DFT results

According to r²SCAN+rVV10, the reaction C6H4N3* + H2O → benzotriazole + OH* at a full inhibitor layer of benzotriazole (bound by benzotriazole + OH* → C6H4N3* + H2O; 2.1 per nm²) on amorphous SiO₂ surface with an OH density of 4.1 nm⁻² (A = 1.45 nm² per cell) (remark: this method missed its lab check on layers' densities and losses; a higher saddle may lie on the way; one patch of a glass that a learned potential made; the slab has a lower form) has an ETS − EIS, with the adsorbed state as initial state (IS) of 0.67 eV and a transition-state energy relative to the separated reactants of -0.06 eV.
According to optB88-vdW//r²SCAN+rVV10, the reaction SiMe3(NMe2) → C5H14NSi* + H* (by C-H scission; SiMe3(NMe2) = (dimethylamino)trimethylsilane) on bare copper(110) (A = 1.08 nm² per cell) (remark: r2SCAN+rVV10 missed its lab check on barriers) has an ETS − EIS, with the adsorbed state as initial state (IS) of 1.15 eV and a transition-state energy relative to the separated reactants of 0.12 eV.
According to HSE06-D3(BJ)//r²SCAN+rVV10 with a CCSD(T) cluster correction, the reaction H* + H* → H2(g) (recombinative desorption) at the two atoms of one dimer (Si-H and Si-H) on H/Si(001)-(2×1) (A = 2.36 nm² per surface cell) (remark: r2SCAN+rVV10 missed its lab check on barriers) has a barrier height of 2.88 eV and a reverse activation energy from the adsorbed products of 0.73 eV.
At the RPBE//r²SCAN+rVV10 level, the reaction RuO4 → RuO3* + O* (dissociative adsorption) on bare TiN(100) surface (A = 1.16 nm² per surface cell) (remark: r2SCAN+rVV10 missed its lab check on barriers; a higher saddle may lie on the way; other bonds change too; the saddle covers only a later part of the step) shows an energy barrier measured from the start of the path of 1.79 eV, a transition-state energy relative to the separated reactants of -4.18 eV and an Ea,rev of 1.15 eV.
According to HSE06-D3(BJ)//r²SCAN+rVV10, the reaction N-TaCl4* + NH3 → N-TaCl3(NH2)* + HCl (co-reactant's ligand exchange; following N-H* + TaCl5 → N-TaCl4* + HCl; the grafted Ta is bonded to one N of the surface; one surface proton has also moved) on β-Si₃N₄ (0001) surface with NH₂ and NH densities of 6.0 and 6.0 nm⁻², respectively (A = 1.50 nm² per surface cell) (remark: r2SCAN+rVV10 missed its lab check on barriers; the saddle may be that of another motion) has a surface reaction barrier from the adsorbed reactant, E_act of 1.13 eV, a transition-state energy relative to the separated reactants of 0.27 eV and a reverse activation barrier with an intermediate as starting state of 0.46 eV.
At the r²SCAN+rVV10 level, the reaction H* + H* → H2(g) (recombinative desorption) at the two atoms of one dimer (Ge-H and Ge-H) on otherwise clean Si(001)-2×1, with its top three layers of Ge (A = 2.36 nm² per surface cell) (remark: this method missed its lab check on barriers; a higher saddle may lie on the way; other bonds change too; the surface rearranged as it relaxed) shows a barrier height of 1.98 eV and a reverse activation energy from the adsorbed products of 0.85 eV.
At the rev-vdW-DF2//r²SCAN+rVV10 level, the reaction O-H* + Ta(NMe2)5 → O-Ta(NMe2)4* + HNMe2 (Ta(NMe2)5 = pentakis(dimethylamido)tantalum) on Cu₂O(100) with a bridging OH density of 5.6 nm⁻², as a model of the native oxide on Cu (A = 1.43 nm² per cell) (remark: r2SCAN+rVV10 missed its lab check on barriers) shows an ETS − EIS, with the adsorbed state as initial state (IS) of 0.34 eV and a transition-state energy relative to the separated reactants of -0.50 eV.
At the ωB97M-V//r²SCAN+rVV10 level, the reaction Ru(chd)(CO)3 → Ru(chd)(CO)2* + CO (Ru(chd)(CO)3 = tricarbonyl(1,3-cyclohexadiene)ruthenium) on amorphous HfO₂ surface with an OH density of 6.7 nm⁻² (A = 1.19 nm² per cell) (remark: r2SCAN+rVV10 missed its lab check on barriers; one patch of a glass that a learned potential made) shows an ETS − EIS, with the adsorbed state as initial state (IS) of 1.52 eV and a transition-state energy relative to the separated reactants of 0.40 eV.
According to ωB97M-V//r²SCAN+rVV10, the reaction O-AlCl2* + H2O → O-AlCl(OH)* + HCl (co-reactant's ligand exchange; following O-H* + AlCl3 → O-AlCl2* + HCl; the grafted Al is bonded to one O and two OH of the surface) on OH-terminated α-Al₂O₃(0001) with a bridging-OH coverage of 15.3 per nm² (A = 1.37 nm² per surface cell) (remark: r2SCAN+rVV10 missed its lab check on barriers; a lower path may exist; the products lie above the transition state; the saddle covers only part of the step) has a surface reaction barrier from the adsorbed reactant, E_act of 0.39 eV, a transition-state energy relative to the separated reactants of -0.34 eV and an energetic span of the reaction path, desorption included (largest rise from any state to a later one) of 0.95 eV.